[mBEEF] CoNiCuAl2 (P3m1), (11-20) surface, 5.9 Å film: density of states within about 0.2 eV of the Fermi level = 0.688 states/eV per atom
[AM05] Y2RhSi2, (100) film, about 13 Å thick (on the ordered crystal's own axes), with Sc for the outermost Y: density of states within about 0.2 eV of the Fermi level = 0.681 states/eV per atom
[r²SCAN] YRhZn (10-10) surface (P-62m, no. 189), 6.1 Å film: density of states within about 0.2 eV of the Fermi level = 0.513 states/eV per atom
[HSE] SrRuSi2, (010) thin film, about 8 Å thick (on the ordered crystal's own axes), with Co for the outermost Ru: density of states within about 0.2 eV of the Fermi level = 0.353 states/eV per atom
[HSEsol] Fe5WSi4 (110) surface (P4/mmm, no. 123), 7.7 Å film: density of states within about 0.2 eV of the Fermi level = 0.305 states/eV per atom
[HSE] Mo5Ir4Rh (P4/mmm, no. 123): density of states within about 0.2 eV of the Fermi level = 0.378 states/eV per atom
[r²SCAN] CaIrP (100) surface (I4_1md, no. 109), 8.3 Å film: density of states within about 0.2 eV of the Fermi level = 0.428 states/eV per atom
[GGA-PBEsol] Co3Pt2Ni4 (100) surface (C2/m, no. 12), 11.4 Å film: density of states within about 0.2 eV of the Fermi level = 1.254 states/eV per atom, spin polarisation near the Fermi level = -68.91 %, largest spin moment on one atom = 2.013 μB
[HSE] CuTiGe (11-20) surface (P6_3mc, no. 186), 4.1 Å film: density of states within about 0.2 eV of the Fermi level = 0.503 states/eV per atom
[r2SCAN+SOC] TiTa2Mo (010) surface (Immm, no. 71), 6.9 Å film: density of states within about 0.2 eV of the Fermi level = 1.148 states/eV per atom
[HSEsol] Mg4NiAu2 (10-10) surface (R-3m, no. 166), 6.4 Å film: density of states within about 0.2 eV of the Fermi level = 0.341 states/eV per atom
[r2SCAN+SOC] Ti2W (010) surface (P2_1/m, no. 11), 6.7 Å film: density of states within about 0.2 eV of the Fermi level = 1.339 states/eV per atom
[mBEEF] Sc2Al3Ge2, (100) thin film, about 10 Å thick (on the ordered crystal's own axes), with In for the outermost Al: density of states within about 0.2 eV of the Fermi level = 0.455 states/eV per atom
[r²SCAN] Rh2Pd (100) surface (I4/mmm, no. 139), 4.0 Å film: density of states within about 0.2 eV of the Fermi level = 1.799 states/eV per atom
[optB88-vdW] Pt2CuAl (I4/mmm), (100) surface, 8.0 Å film: density of states within about 0.2 eV of the Fermi level = 0.453 states/eV per atom
[MS-B86bl] Mg2RhAu (P4/mmm), (110) surface, 9.1 Å film: density of states within about 0.2 eV of the Fermi level = 0.402 states/eV per atom